{"compound": "tetragonal copper manganese arsenide", "method": "r²SCAN+rVV10", "mean atomic volume [Å3/atom]": 14.8}
{"compound": "GdNiRhSi2", "space_group": "I-4m2", "method": "r²SCAN+rVV10", "magnetization M [Bohr magnetons per atom]": 1.59}
{"compound": "hexagonal K2W3Mo3Se6 (potassium tungsten molybdenum selenide)", "space_group": "P-6, no. 174", "method": "r²SCAN", "mean sound velocity (Debye average) [km s⁻¹]": 1.64, "longitudinal sound velocity along the fastest direction [km s⁻¹]": 5.97, "minimum sound velocity over all directions [km s⁻¹]": 1.18, "longitudinal acoustic impedance of the polycrystalline aggregate [MRayl]": 21.1, "amorphous limit of the lattice thermal conductivity at 300 K from the Cahill model [W/mK]": 0.43}
{"compound": "cubic perovskite potassium trifluoronickelate", "method": "PBE0", "mean atomic volume [Å3/atom]": 13.1}
{"compound": "tetragonal V-Ir-Pt compound VIrPt2", "space_group": "P4/mmm, no. 123", "method": "r²SCAN", "mean atomic volume [Å3/atom]": 14.4}
{"compound": "Na2TlIn3", "space_group": "R-3m", "method": "r²SCAN", "ρ_calc [g/cm³]": 5.86, "atomisation energy per atom [eV per atom]": 2.03, "D(E_F) [per eV per atom]": 0.42}
{"compound": "monoclinic LiUNbO6 (lithium uranium niobium oxide)", "space_group": "P2_1/c, no. 14", "method": "r²SCAN+U", "mean atomic volume [Å3/atom]": 13.6}
{"compound": "tetragonal NaCu2GeTe4", "space_group": "I-42m, no. 121", "method": "r²SCAN", "mean atomic volume [Å3/atom]": 29.3}
{"compound": "rhombohedral barium fluorogermanate", "space_group": "R-3m, no. 166", "method": "r²SCAN", "ρ_calc [g/cm³]": 4.85, "E_hull (compound itself excluded from the hull) [meV atom⁻¹]": -123, "atomisation energy per atom [eV per atom]": 4.74, "measured": "density = 4.56 g/cm³"}
{"compound": "tetragonal tantalum monophosphide", "space_group": "I4_1md, no. 109", "method": "r²SCAN", "magnetization M [Bohr magnetons per atom]": 0.00}
{"compound": "K2SnGeF6", "space_group": "Pm", "method": "r²SCAN+rVV10", "calculated energy gap [eV]": 4.21}
{"compound": "Cs3NbF8", "space_group": "I-42m", "method": "r²SCAN", "magnetization M [Bohr magnetons per atom]": 0.00}
{"compound": "rhombohedral diindium triselenide", "space_group": "R3m, no. 160", "method": "r²SCAN", "r2SCAN electronic dielectric constant": 7.85, "measured": "In2Se3 (phase not stated): electronic permittivity = 9.53"}
{"compound": "monoclinic K2Os3O8 (potassium osmium oxide)", "space_group": "C2/m, no. 12", "method": "r²SCAN+rVV10", "mean atomic volume [Å3/atom]": 14.2}
{"compound": "monoclinic NH4H2PCl2", "space_group": "C2/m, no. 12", "method": "r²SCAN+D4", "mean atomic volume [Å3/atom]": 13.3}
{"compound": "tetragonal Ni-Pd compound NiPd", "space_group": "I4_1/amd, no. 141", "method": "PBE", "mean atomic volume [Å3/atom]": 13.3}